Crystal	Case	Functional	Remark	Smallest bond length d(Ga–O) [Å]	Length of the longest gallium–oxygen bond [Å]	Gallium–iodine bond distance to the adsorbate [Å]
pristine β-Ga2O3(010)	surface Ga atom (bonded to 3 O, and to I of the adsorbate; 0.1 Å below the adsorbate-free surface's top heavy atom; one of 2 alike) beside reacted SiH2I2 (split into SiH2 (on O) and 2 × I (on Ga)), coverage 0.73 per nm²	r2SCAN+rVV10	the surface is metastable, as it has a lower form; other products may be lower	1.80	1.86	2.75